Calculated properties

According to rev-vdW-DF2, the reaction HfHNF* → HfHN* + F* on Hf/N-terminated HfN(100) has a length of the breaking Hf-F bond in the transition state of 3.64 Å, a rigid-slab imaginary frequency at the first-order saddle point, given as a positive number of 72 cm^-1, a Q_ads^TS (Bader, net) of -1.38 e and a zero-point energy correction to the forward activation energy of -0.02 eV.